First-principles data

We ran optB88-vdW//PBE0-D3(BJ) on the gas-phase reaction CH2CHCHCO → CH2CHCH + CO (remark: not checked against measurements; a species has a lower, rearranged form) and found that its ΔH_298K of reaction is 293.8 kJ/mol.
When an O atom (bonded to 3 Ga at 1.81 to 2.07 Å) in amorphous In-Ga oxide (In:Ga = 1:5) (defect-free, quenched sample 1) is calculated with HSE06 on r2SCAN geometries (remark: such values missed their lab check; a learned potential made the glass), the nuclear quadrupole coupling constant C_Q of ¹⁷O is 6.44 MHz.
We ran PBEsol on rescaled r2SCAN geometries on interstitial H diffusion in AlN<sub>2</sub>Ti (I4<sub>1</sub>/amd) (remark: not checked against measurements; by separate channels that join only at a higher energy) and found that its migration energy E<sub>m</sub> within the (001) plane excluding ZPE is 0.24 eV and its E<sub>m</sub> in the (001) plane (incl. r2SCAN ZPE) is 0.15 eV.
We ran r2SCAN with HSE06 band edges on Ga on Ge's site in α-quartz GeO2 (P3121) (in the growth that favours it most, with chemical potentials relative to the elements of -3.61 eV for Ga and -3.08 eV for Ge) (remark: not converged with the cell's size; not checked against measurements) and found that its energy of formation for net charge +3 with the electron chemical potential at the VBM is -1.26 eV.
We ran DFT (r2SCAN) on a Zn atom (bonded to 3 O; to 4 O without the defect; 2.54 Å from the defect) at interstitial H (charge -1; as a hydroxyl; nearest metals Ga at 2.4 Å, Zn at 2.5 Å, Zn at 2.5 Å, Ga at 2.8 Å and In at 3.0 Å) in amorphous 1:4:1 indium-gallium-zinc oxide (remark: not checked against measurements; a learned potential made the glass; it may ionize in a larger cell; metals trap two of the electrons, and in HSE06 such forms are almost never as stable as charge +1; without the cell's charged background, about 0.2 eV higher per unit of positive charge; with the core hole its sign may differ) and found that its initial-state chemical shift of the Zn 1s binding energy from its mean in the defect-free film is 0.10 eV and its initial-state Zn 1s core-level shift (CLS) from the same atom's binding energy in the pristine structure is 0.36 eV.
When Ge-Si bond breaking by H2O in the water-solvated GeH(SiH<sub>3</sub>)F-SiH<sub>3</sub> cluster model of SiGe (associative route in pure H₂O, 3 explicit waters in addition to the reactants) is calculated with ωB97M-V/C-PCM//B3LYP-D4 (remark: this method missed its lab check; no saddle was found, so a constrained structure stands in for it), the Gibbs free energy of the first transition state (Ge-O bond formation) relative to the separated reactants at 25 °C is 28.5 kJ/mol.
When CCN* → C2* + N* on the Si-terminated TaSi<sub>2</sub>(10-12) surface is calculated with rev-vdW-DF2 (remark: not checked against measurements; the surface itself rearranges), the energy change of the surface reaction, each species adsorbed on its own is -0.33 eV.
We ran hybrid DFT (HSE06) on the W-H pair (W<sub>Hf</sub>–H<sub>i</sub>) in HfO<sub>4</sub>Zr (Pc) (ordered phase of the alloy, minimum-energy defect configuration at each q) (remark: the supercell may bias an open shell's anisotropy; not checked against measurements) and found that its CTL (+1/0) referenced to the valence band edge, cell volume changed hydrostatically by -1.5% is 3.785 eV, its CTL (+1/0) referenced to the valence band edge, cell volume changed hydrostatically by +1.5% is 3.838 eV, its Fermi level above E<sub>V</sub> at which the stable charge state changes between +1 and 0, with -2% biaxial strain in the (001) plane is 3.835 eV, its Fermi level above E<sub>V</sub> at which the stable charge state changes between +1 and 0, with +2% biaxial strain in the (001) plane is 3.784 eV, its ε(+1/0) − E<sub>VBM</sub> under [100] uniaxial stress at -1% strain is 3.779 eV and its ε(+1/0) − E<sub>VBM</sub> under [100] uniaxial stress at +1% strain is 3.832 eV.